Within r2SCAN ΔSCF on r2SCAN+rVV10 geometries, an O atom (bonded to H and C, and to La of the surface; donating an H bond to O) of intact adsorbed acetylacetone (enol) on hydroxyl-covered hexagonal La$_{2}$O$_{3}$(0001) bearing 10.0 OH groups per square nanometer (coverage 0.83 per nm²) (remark: its lab check passed, but had no case like this; one of several forms of this termination; the surface is metastable, as it has a lower form; the substrate's O line converged slowly; at best metastable, as a reacted form is lower; a bond of the surface opens) is found to have an O 1s XPS shift due to initial-state effects, measured from the substrate's own peak of 1.99 eV.